{"compound": "the reaction cyclo[C(CH2CH3)(O)CHCHCHCH]* → cyclo[C(CH2CH3)(O)CHCCHCH]* + H* on Ir(211)", "method": "rev-vdW-DF2", "remark": "not checked against measurements", "reaction energy (each species adsorbed separately) [eV]": 0.40}
{"compound": "NH3_ads → NH2_ads + H_ads on silicon-terminated TiSi2(111) with the C54 structure", "method": "r²SCAN+rVV10//rev-vdW-DF2", "remark": "not checked against measurements", "reaction energy (each species adsorbed separately) [eV]": -0.38}
{"compound": "H2* → 2 H* on N(CH3)2-precovered Mo(110) (2.7 N(CH3)2/nm²)", "system": "1.12 nm² cell", "method": "rev-vdW-DF2", "remark": "not checked against measurements; an adsorbed state may be short-lived", "reaction energy (each species adsorbed separately) [eV]": -1.11}
{"compound": "the reaction AlHF* → AlF* + H* on Al-terminated RuAl(100)", "method": "rev-vdW-DF2", "remark": "this method puts whole depositions too far uphill", "reaction energy (each species adsorbed separately) [eV]": 0.60}
{"compound": "otherwise H-covered Si(001)-2×1 with rebonded SB steps", "system": "reaction GeH2(g) → GeH2* (addition to dangling bonds; the Ge atom bridges the two sites) at the two atoms of the upper terrace's last dimer (bare Si and bare Si), 4.73 nm² cell", "method": "HSE06-D3(BJ)//r²SCAN+rVV10", "remark": "not checked against measurements", "reaction energy (from the separated reactants to the product) [eV]": -3.16}
{"compound": "a-SiO2 with an OH site density of 4.1 sites/nm²", "system": "reaction [C4H7O2]* + MoCl5 → Cl* + [C4H7O2]MoCl4 at a full inhibitor layer of butanoic acid (bound by nPrCOOH + OH* → C4H7O2* + H2O; 3.4 per nm²), 1.45 nm² cell", "method": "r²SCAN+rVV10", "remark": "not checked against measurements; one patch of a glass that a learned potential made; the separated products may be too high; the slab has a lower form", "reaction energy (from the separated reactants to the separated products) [eV]": 0.03}
{"compound": "the reaction NH3* + Br* → NH2* + HBr* on Al-terminated γ-TiAl(110)", "method": "optB88-vdW//rev-vdW-DF2", "remark": "not checked against measurements", "reaction energy (each species adsorbed separately) [eV]": 1.00}
{"compound": "reaction CH3C(C)CHC(C)CH3* + O* → CH3C(C)CHC(C)CH2* + OH* on the Ru(0001) surface", "method": "RPBE//rev-vdW-DF2", "remark": "not checked against measurements", "reaction energy (each species adsorbed separately) [eV]": 1.00}
{"compound": "GaN(10-10) with each topmost Ga capped by one OH and each topmost N by one H", "system": "etch step *Ga + *OH + HF(g) + HF(g) → *Ga-F + HF(g) + H2O(g) (HF turning OH into H2O, with a second HF as the proton's relay), 0.99 nm² cell", "method": "HSE06-D3(BJ)//r²SCAN+rVV10", "remark": "not checked against measurements", "reaction energy (from the separated reactants to the separated products) [eV]": -0.20, "reaction energy (from the separated reactants to the adsorbed products, before desorption) [eV]": -1.25, "desorption energy of both gaseous products [eV]": 1.04}
{"compound": "the reaction CH3NH* → CH3* + NH* on Al/Sc-terminated Al3Sc(111)", "method": "optB88-vdW//rev-vdW-DF2", "remark": "not checked against measurements", "reaction energy (each species adsorbed separately) [eV]": -0.96}
{"compound": "HCN* → CH* + N* on the Si-terminated (10-11) surface of hexagonal MoSi2", "method": "rev-vdW-DF2", "remark": "not checked against measurements", "reaction energy (each species adsorbed separately) [eV]": 0.20}
{"compound": "the reaction cyclo[CH(SiI3)CHCHCHCH]* → cyclo[CH(SiI2)CHCHCHCH]* + I* on Ni/Si-terminated NiSi(111)", "method": "RPBE//rev-vdW-DF2", "remark": "not checked against measurements", "reaction energy (each species adsorbed separately) [eV]": -1.07}
{"compound": "hydrogenated amorphous silicon carbide (a-SiC:H, 42 at.% H, Si40C44H60 cell)", "system": "reaction Si-Si + NH3 → Si-NH2 + H-Si of one molecule with one Si-Si bond, at one 2.31 Å bond picked as typical, with the attacked Si bonded to 1 H, 2 C and 1 Si, and the leaving Si to 2 C and 2 Si at angles of 103°, 113° and 114° to the bond", "method": "r²SCAN on r²SCAN+rVV10 geometries", "remark": "the same calculation in r2SCAN+rVV10 missed its lab check on reaction energies; the glass is a bond-switching model", "reaction energy (from the free gas and the empty glass, negative if favourable) [eV]": 1.17}
{"compound": "the reaction SiH3N(C(CH3)(NCH(CH3)2))(CH(CH3)2)* → iPr-amd* + SiH3* on Si-terminated NiSi2(111)", "system": "iPr-amd: N,N'-diisopropylacetamidinate", "method": "RPBE//rev-vdW-DF2", "remark": "not checked against measurements", "reaction energy (each species adsorbed separately) [eV]": -0.80}
{"compound": "dissociation of adsorbed SiClF3 into SiClF2* and F* on Si-terminated Mo3Si(110)", "method": "RPBE//rev-vdW-DF2", "remark": "not checked against measurements", "reaction energy (each species adsorbed separately) [eV]": -0.43}
{"compound": "the reaction OOH* → OH* + O* on Cu(111)", "method": "rev-vdW-DF2", "remark": "not checked against measurements", "reaction energy (each species adsorbed separately) [eV]": -2.58}